| crystal | case | functional | remark | base-10 logarithm of the equilibrium fraction of formula units that are monomeric at 100 °C | base-10 logarithm of the equilibrium fraction of formula units that are monomeric at 200 °C | base-10 logarithm of the equilibrium fraction of formula units that are monomeric at 300 °C | base-10 logarithm of the equilibrium fraction of formula units that are monomeric at 400 °C |
|---|---|---|---|---|---|---|---|
| gaseous MoO2I2 | 10 Pa in 100 Pa of N2 | PBE0-D3(BJ) | not checked against measurements | 0.0 | 0.0 | 0.0 | 0.0 |
| gaseous ZrI4 | 10 Pa in 100 Pa of N2 | ωB97M-V//PBE0-D3(BJ) | not checked against measurements | 0.0 | 0.0 | 0.0 | 0.0 |
| gaseous ZrCl4 | 10 Pa in 100 Pa of N2 | r²SCAN-D4//PBE0-D3(BJ) | not checked against measurements | 0.0 | 0.0 | 0.0 | 0.0 |
| gaseous ScCp2Cl | 10 Pa in 100 Pa of N2 | PBE0-D3(BJ) | not checked against measurements | -3.3 | -0.9 | 0.0 | 0.0 |
| gaseous Al(CH3)3 | 10 Pa in 100 Pa of N2 | ωB97M(2)//PBE0-D3(BJ) | not checked against measurements | 0.0 | 0.0 | 0.0 | 0.0 |
| gaseous TaI5 | 10 Pa in 100 Pa of N2 | ωB97M-V//PBE0-D3(BJ) | not checked against measurements | 0.0 | 0.0 | 0.0 | 0.0 |
| gaseous CuCl | 10 Pa in 100 Pa of N2 | PBE0-D3(BJ) | not checked against measurements | -17.9 | -12.3 | -8.8 | -6.3 |
| gaseous MoF5 | 10 Pa in 100 Pa of N2 | PBE0-D3(BJ) | not checked against measurements; a ground state's spin is unsure | -1.2 | 0.0 | 0.0 | 0.0 |
| gaseous TaCl5 | 10 Pa in 100 Pa of N2 | ωB97M-V//PBE0-D3(BJ) | not checked against measurements | 0.0 | 0.0 | 0.0 | 0.0 |
| gaseous TiCl4 | 10 Pa in 100 Pa of N2 | PBE0-D3(BJ) | not checked against measurements | 0.0 | 0.0 | 0.0 | 0.0 |
| gaseous Cu(Me-amd) | 10 Pa in 100 Pa of N2, Me-amd: N,N'-dimethylacetamidinate | CCSD(T)//PBE0-D3(BJ) | not checked against measurements | -23.2 | -16.6 | -12.4 | -9.4 |
| gaseous AlH(CH3)2 | 10 Pa in 100 Pa of N2 | r²SCAN-D4//PBE0-D3(BJ) | not checked against measurements | -4.1 | -1.8 | -0.4 | 0.0 |
| gaseous RuCl4 | 10 Pa in 100 Pa of N2 | ωB97M-V//PBE0-D3(BJ) | not checked against measurements; a ground state's spin is unsure; spin-contaminated | 0.0 | 0.0 | 0.0 | 0.0 |
| gaseous NbF5 | 10 Pa in 100 Pa of N2 | ωB97M-V//PBE0-D3(BJ) | not checked against measurements | -0.6 | 0.0 | 0.0 | 0.0 |
| gaseous RhCl3 | 10 Pa in 100 Pa of N2 | ωB97M(2)//PBE0-D3(BJ) | not checked against measurements; a ground state's spin is unsure | -8.0 | -4.9 | -2.9 | -1.5 |
| gaseous WOCl4 | 10 Pa in 100 Pa of N2 | r²SCAN-D4//PBE0-D3(BJ) | not checked against measurements | 0.0 | 0.0 | 0.0 | 0.0 |